Within optB88-vdW//rev-vdW-DF2, the reaction CoCp(CO)2(g) + 2 SiH4(g) → CoSi2(s) + CH3CCH(g) + C2H2(g) + 2 CO(g) + 7/2 H2(g) (remark: this method missed its lab check, putting depositions too far uphill) is found to have an electronic reaction energy of 3.43 eV, a reaction free energy with each gas at 1 bar (200 °C) of 0.23 eV, a reaction free energy with each gas at 1 bar (300 °C) of -0.38 eV and a reaction free energy with each gas at 1 bar (400 °C) of -0.99 eV. Within r²SCAN+rVV10//rev-vdW-DF2, the reaction 3 HfN(s) + (CH3)3CNH2(g) → Hf3N4(s) + 5/4 C(s) + 11/4 CH4(g) (remark: not checked against measurements) is found to have an electronic reaction energy of -1.83 eV, a reaction free energy with each gas at 1 bar (200 °C) of -3.02 eV, a reaction free energy with each gas at 1 bar (300 °C) of -3.22 eV and a reaction free energy with each gas at 1 bar (400 °C) of -3.42 eV. Within rev-vdW-DF2, the reaction Al(CH3CH(CH2)CH3)3(g) + Ru(tmm)(CO)3(g) → RuAl(s) + 3 CH3C(CH2)CH3(g) + 4/3 CH3CCH(g) + 3 CO(g) + 11/6 H2(g) (tmm: trimethylenemethane) (remark: this method missed its lab check, putting depositions too far uphill) is found to have an electronic reaction energy of 5.25 eV, a reaction free energy with each gas at 1 bar (200 °C) of -0.64 eV, a reaction free energy with each gas at 1 bar (300 °C) of -1.71 eV and a reaction free energy with each gas at 1 bar (400 °C) of -2.77 eV. Within RPBE//rev-vdW-DF2, the reaction Co(acac)3(g) + 1/2 Si2H6(g) → CoSi(s) + 9/2 C2H4(g) + 6 CO(g) + 3 H2(g) (acac: acetylacetonate) (remark: this method missed its lab check, putting depositions too far uphill) is found to have an electronic reaction energy of 6.92 eV, a reaction free energy with each gas at 1 bar (200 °C) of -2.96 eV, a reaction free energy with each gas at 1 bar (300 °C) of -4.77 eV and a reaction free energy with each gas at 1 bar (400 °C) of -6.57 eV. the reaction Co(tmeda)Cl2(g) + 2 Zn(C2H5)2(g) → Co(s) + 2 Zn(C2H5)Cl(g) + CH3N(CH3)CHCHN(CH3)CH3(g) + C2H4(g) + C2H6(g) + H2(g) (tmeda: tetramethylethylenediamine) was studied in r²SCAN+rVV10//rev-vdW-DF2 (remark: this method missed its lab check, putting depositions too far uphill), where its electronic reaction energy equals 0.73 eV, its reaction free energy with each gas at 1 bar (200 °C) equals -1.62 eV, its reaction free energy with each gas at 1 bar (300 °C) equals -2.03 eV and its reaction free energy with each gas at 1 bar (400 °C) equals -2.45 eV. Within optB88-vdW//rev-vdW-DF2, the reaction 2 Ni(iPr-dad)2(g) + 3/2 [Al(N(CH3)2)3]2(g) → Ni2Al3(s) + 9 CH3NCH2(g) + 8 CH3CCH(g) + 8 HCN(g) + 33/2 H2(g) (iPr-dad: 1,4-diisopropyl-1,4-diazabutadiene) (remark: this method missed its lab check, putting depositions too far uphill) is found to have an electronic reaction energy of 45.48 eV, a reaction free energy with each gas at 1 bar (200 °C) of 11.55 eV, a reaction free energy with each gas at 1 bar (300 °C) of 5.67 eV and a reaction free energy with each gas at 1 bar (400 °C) of -0.24 eV. the reaction Cu(hfac)2(g) + 4 O2(g) + 2 NH3(g) → Cu(s) + Hhfac(g) + 5 CO2(g) + N2(g) + 6 HF(g) (Hhfac: hexafluoroacetylacetone (enol), hfac: hexafluoroacetylacetonate) was studied in RPBE//rev-vdW-DF2 (remark: this method missed its lab check, putting depositions too far uphill), where its electronic reaction energy equals -19.50 eV, its reaction free energy with each gas at 1 bar (200 °C) equals -23.93 eV, its reaction free energy with each gas at 1 bar (300 °C) equals -24.79 eV and its reaction free energy with each gas at 1 bar (400 °C) equals -25.66 eV. Within r²SCAN+rVV10//rev-vdW-DF2, the reaction 5 MoH2Cp2(g) + 3/2 Si2Cl6(g) + 29/2 H2(g) → Mo5Si3(s) + 5 CpH(g) + 25/2 C2H4(g) + 9 HCl(g) (remark: this method missed its lab check, putting depositions too far uphill) is found to have an electronic reaction energy of 4.19 eV, a reaction free energy with each gas at 1 bar (200 °C) of -0.49 eV, a reaction free energy with each gas at 1 bar (300 °C) of -1.83 eV and a reaction free energy with each gas at 1 bar (400 °C) of -3.09 eV. Within rev-vdW-DF2, the reaction Zr(N(CH3)2)3Cp(g) + 4 Al(C2H5)3(g) → ZrAl3(s) + Al(C2H5)2Cp(g) + 3 CH3NCH2(g) + 10 C2H4(g) + 13/2 H2(g) (remark: this method missed its lab check, putting depositions too far uphill) is found to have an electronic reaction energy of 12.74 eV, a reaction free energy with each gas at 1 bar (200 °C) of 1.16 eV, a reaction free energy with each gas at 1 bar (300 °C) of -0.86 eV and a reaction free energy with each gas at 1 bar (400 °C) of -2.87 eV. Within RPBE//rev-vdW-DF2, the reaction Mo(C6H6)2(g) + 8/3 SiH3Cl(g) → MoSi2(s) + 2 C6H6(g) + 2/3 SiCl4(g) + 4 H2(g) (remark: this method missed its lab check, putting depositions too far uphill) is found to have an electronic reaction energy of -3.24 eV, a reaction free energy with each gas at 1 bar (200 °C) of -4.85 eV, a reaction free energy with each gas at 1 bar (300 °C) of -5.16 eV and a reaction free energy with each gas at 1 bar (400 °C) of -5.47 eV. the reaction 1/2 [Al(N(CH3)2)3]2(g) + Ni(CH2CHCH2)2(g) → NiAl(s) + 3 CH3NCH2(g) + 2 C2H2(g) + 3/2 H2(g) + 2 CH3(g) was studied in optB88-vdW//rev-vdW-DF2 (remark: this method missed its lab check, putting depositions too far uphill), where its electronic reaction energy equals 10.64 eV, its reaction free energy with each gas at 1 bar (200 °C) equals 4.37 eV, its reaction free energy with each gas at 1 bar (300 °C) equals 3.26 eV and its reaction free energy with each gas at 1 bar (400 °C) equals 2.15 eV. Within r²SCAN+rVV10//rev-vdW-DF2, the reaction Ir(hfac)(CO)2(g) + 5/2 CH3OH(g) → Ir(s) + 5/2 CHCF(g) + 2 CO2(g) + 5/2 HCHO(g) + 7/2 HF(g) (hfac: hexafluoroacetylacetonate) (remark: this method missed its lab check, putting depositions too far uphill) is found to have an electronic reaction energy of 8.50 eV, a reaction free energy with each gas at 1 bar (200 °C) of 2.77 eV, a reaction free energy with each gas at 1 bar (300 °C) of 1.70 eV and a reaction free energy with each gas at 1 bar (400 °C) of 0.63 eV. the reaction 2 W(s) + NH3(g) → W2N(s) + 3/2 H2(g) was studied in RPBE//rev-vdW-DF2 (remark: not checked against measurements), where its electronic reaction energy equals 0.71 eV, its reaction free energy with each gas at 1 bar (200 °C) equals 0.27 eV, its reaction free energy with each gas at 1 bar (300 °C) equals 0.24 eV and its reaction free energy with each gas at 1 bar (400 °C) equals 0.21 eV. the reaction HfCl₄(g) + 3 SiH₃N(CH₃)₂(g) → HfSi(s) + 3 HN(CH₃)₂(g) + 2 SiCl₂(g) + 3 H₂(g) was studied in optB88-vdW//rev-vdW-DF2 (remark: this method missed its lab check, putting depositions too far uphill), where its electronic reaction energy equals 4.60 eV, its reaction free energy with each gas at 1 bar (200 °C) equals 2.22 eV, its reaction free energy with each gas at 1 bar (300 °C) equals 1.72 eV and its reaction free energy with each gas at 1 bar (400 °C) equals 1.23 eV. Within optB88-vdW//rev-vdW-DF2, the reaction Ni(tmeda)Cl2(g) + 3 SiH3N(CH3)2(g) → NiSi2(s) + tmeda(g) + 3 CH3NCH2(g) + SiCl2(g) + 6 H2(g) (tmeda: tetramethylethylenediamine) (remark: this method missed its lab check, putting depositions too far uphill) is found to have an electronic reaction energy of 3.88 eV, a reaction free energy with each gas at 1 bar (200 °C) of -1.37 eV, a reaction free energy with each gas at 1 bar (300 °C) of -2.29 eV and a reaction free energy with each gas at 1 bar (400 °C) of -3.22 eV. Within r²SCAN+rVV10//rev-vdW-DF2, the reaction Ti(CH3)Cl3(g) + 7/2 SiH3CH3(g) → TiSi2(s) + 3/2 SiCl2(g) + 3 H2(g) + 9/2 CH4(g) (remark: this method missed its lab check, putting depositions too far uphill) is found to have an electronic reaction energy of 0.34 eV, a reaction free energy with each gas at 1 bar (200 °C) of -1.82 eV, a reaction free energy with each gas at 1 bar (300 °C) of -2.28 eV and a reaction free energy with each gas at 1 bar (400 °C) of -2.74 eV.